Computed values

- MoTa₃, (001) slab, about 11 Å thick ({332} on the underlying cubic axes), with Nb for the outermost Ta: HISS vacuum work function 3.9 eV
- Mn₃Te₈V in R3̄m, isolated sheet, 2 layers: vdW-DF-C09 vacuum work function 4.9 eV